First-principles data

Mg4Zr5(100) surface (space group No. 139), 14.1 Å thick film; LDA (remark: doubtful: it includes the strain energy of another functional's geometry); surface energy per unit area 1.66 J/m²
LaSc2Ni (space group P4/mmm); SevenNet-l3i5 (machine-learned potential); E_form -0.17 eV per atom